interstitial O at the asymmetric 52.2° grain boundary (3 -4 0)/(2 -11 10) (Σ75) in bcc Mo (site ranked 119 of 142 from the most stable by a learned potential, 0.67 solute atoms per nm²) was studied in RPBE (remark: not checked against measurements), where its solute energy relative to that at its most favourable site in bulk Mo (negative values indicate a segregation tendency) equals -0.83 eV.